Task: estimate the r²SCAN+rVV10 result for the reaction B2H6(g) → BH3* + BH3(g) (dissociative adsorption) at the two atoms of one dimer (bare Si and bare Si) on otherwise Br-terminated Si(001)-(2×1) (2.36 nm² surface cell) (remark: not checked against measurements).
Answer: E_ads before reaction (negative = bound) -0.45 eV and energy change on going from the separated reactants to the separated products -0.15 eV